Calculated properties

r2SCAN-D4//ωB97X-D3(BJ) gives the gas-phase dissociation GeF4(thf) → GeF3(thf) + F (thf: tetrahydrofuran) (remark: not checked against measurements) a bond strength (BDE, 0 K) of 5.21 eV.
HISS + transition-state theory with r2SCAN prefactors gives H_i in a-In-Ga-O (In:Ga = 1:2) (180-atom model no. 8) (remark: a learned potential made the glass; the activation energy is too high, to judge by measurements; the highest saddle's energy is only estimated) a log10 D (cm²/s) at 100 °C, q = +1 of -27.0, a log10 D (cm²/s) at 200 °C, q = +1 of -21.3, a log10 D (cm²/s) at 300 °C, q = +1 of -17.6 and a log10 D (cm²/s) at 400 °C, q = +1 of -14.9.
r2SCAN with semicore states predicts that a Ga atom (bonded to 6 O at 1.91 to 2.13 Å) in amorphous 4:1:1 indium-gallium-zinc oxide (pristine, quenched model 4) (remark: such values missed their lab check; a learned potential made the glass) has a ⁷¹Ga quadrupolar coupling constant C_Q of 11.9 MHz.
r2SCAN+rVV10 gives the reaction B-C + H2O → B-OH + H-C of one molecule with one B-C bond in amorphous SiBCN with 8% H (modelled as Si28B24N54C8H10) (at one 1.6 Å bond picked as typical, with the attacked B bonded to 2 N and 1 C, and the leaving C to 4 B at angles of 108°, 118° and 119° to the bond, at the transition state) (remark: the glass is a bond-switching model) a partial-Hessian imaginary frequency (remaining host atoms fixed) of 921 cm-1, an internuclear distance r between the attacked boron and the leaving carbon of 1.84 Å, a B–O distance (attacked atom to the molecule's O) of 1.56 Å, a distance between the attacking molecule's oxygen and the transferring hydrogen of 1.31 Å and a C(leaving)–H(transferred) distance of 1.29 Å.
r2SCAN+rVV10//rev-vdW-DF2 gives SiH3OC(CH3)(CHC(CH3)(O)) adsorbed on Ru(10-11) (remark: the same calculation in rev-vdW-DF2 missed its lab check; a lower, chelated state may have been missed; some starts fell apart, so it may be short-lived) an adsorption energy ΔE_ads (exothermic negative) of -1.37 eV and a formation energy ΔE_f with respect to gaseous CH4, H2O, SiH4 and H2 of 4.46 eV.
HSE06 on r2SCAN+rVV10 geometries gives tetragonal (P42/nmc) ZrO2 with Ce on 12.5% of the cation sites, with the dopants filling adjacent cation planes in turn, normal to the polar phase's a axis (stress-free, Zr28Ce4O64 cell) (remark: the same calculation in r2SCAN+rVV10 missed its lab check) a total energy difference with respect to the polar Pca2_1 polymorph of 15.5 meV per formula unit.
r2SCAN predicts that the (111) CTB in Ge in Fd-3m, cubic (free-electron density of 2×10²⁰ /cm³) (remark: not checked against measurements) has a planar fault energy of 35.9 mJ/m².
RPBE//r2SCAN+rVV10 predicts that the etch step SF4(g) → F (on 1 Si) + SF3 (on 1 Si) (SF4 breaking its S-F bond) on clean Si(100)-p(2×2) surface with buckled dimers (lateral cell size: 1.18 nm²) (remark: not checked against measurements) has a pre-reaction adsorption energy (negative = favorable) of 0.05 eV and a reaction energy ΔE_r (product relative to isolated reactants) of -3.22 eV.
r2SCAN+rVV10 predicts that the etch step (*O)2Si(OH)2 + HCl(g) → (*O)2SiCl(OH) + H2O(g) (HCl replacing OH) on hydroxylated low-quartz SiO2(0001) with 9.7 geminal Si-OH per nm² (in-plane supercell area: 1.44 nm2) (remark: this method missed its lab check on barriers; the saddle may be that of another motion) has an activation barrier relative to the adsorbed state of 1.01 eV, an energy of the TS referenced to the separated reactants of 0.70 eV and an E_a,rev (from the adsorbed products) of 0.76 eV.
r2SCAN + Landauer transport gives interstitial N at the (101) twin boundary in MnP-type NiSi (1.98 solute atoms per nm²) (remark: this method missed its lab check on pure metals' clean boundaries; a lower structure may exist; may not be converged) an excess specific resistance relative to the clean boundary of 1.11 fΩ m², a resistance-area product of 2.78 fΩ m², an average probability of electron reflection of 63.5 % and a Landauer G/A of 0.2282 ×10¹⁵ S/m².
r2SCAN+rVV10 gives initially bare CoSi2(111), ending in a Si-Co-Si trilayer, after adsorbing 3.6 H per nm² (in-plane supercell area: 1.10 nm2) (remark: from a provisional projection) an ICOHP_avg,before of retained Co–Si back bonds for surface Co that ends up bonded to 1 added H of -2.06 eV and a final-state average ICOHP of the unbroken back bonds to Si of surface Co atoms having 1 added H neighbors of -1.86 eV.
PBE0-D3(BJ)//ωB97X-D3(BJ) gives the gas-phase dissociative electron attachment e⁻ + PH2Ph → PHPh + H⁻ (remark: not checked against measurements) a thermochemical onset at 0 K of 2.51 eV.
PBEsol on HSE06 geometries predicts that the point defect F_O in HfSiO4 in I41/amd, tetragonal (charge 0, spin 1/2, about Cs symmetry, nucleus: Hf with 8 O at 2.11 to 2.26 Å, 4.82 Å from the atom with the most spin) (remark: this charge is never the stable one) has a Voronoi spin population of the atom of 0.015 electrons.
r2SCAN gives the O-site F dopant in amorphous InGaZnO (In/Ga/Zn = 5/1/3) (+1 charge state, F as fluoride coordinated to two In atoms at 2.11 and 2.21 Å) (remark: a learned potential made the glass) a highest defect-mode frequency in the harmonic, fixed-host approximation of 395 cm-1 and a Bader charge on that F atom of -0.79 e.
r2SCAN gives a Si dangling bond (backed by two O and one Ge) with added H near the interface of SiO2 on Ge(001) (in the amorphous SiO2, 1.1 Å away from interface 2) (remark: one site in one model; a nearby site is lower; a lower state of another sort isn't counted; a lower structure may be missing; the same calculation in HSE06 missed its lab check) a binding energy E_b referenced to an isolated H atom, positive for a bound state, with the defect charge unchanged at 0 of 3.77 eV.
optB86b-vdW on r2SCAN geometries predicts that the point defect Cu_i in V2N in P-31m, trigonal (remark: not checked against measurements) has a solution energy of Cu relative to bulk Cu of 4.73 eV.